DFT results

We ran r2SCAN on RuNaRbO4 [P21/m] and found that its electron band mass is 29.00 m₀.

We ran r2SCAN on SrB2S4 [I4/m] and found that its electron band mass is 0.50 m₀.

When Ag3SbSe4 [Pmn21] is calculated with r2SCAN+rVV10, the electron band mass is 0.15 m₀.

We ran r2SCAN+rVV10 on Hg3SiS2F6 [P-3m1] and found that its electron band mass is 0.72 m₀.